Calculated properties

[r²SCAN+rVV10] tetragonal PaPo2 in P4/nmm, No. 129, NM calculation: formation energy = -0.39 eV/atom
[r²SCAN+U] rhombohedral Mo2MgO7 in R-3, No. 148: formation energy = -2.18 eV/atom